Crystal	Theory	Remark	n-type SBH [eV]	p-type SBH [eV]
Au(111) (Fm-3m)/SiSe2(100) (Ibam), fit 2	r2SCAN+rVV10 with HSE06 band edges	this method failed a lab check: a barrier's change between two metals on one substrate	0.834	1.82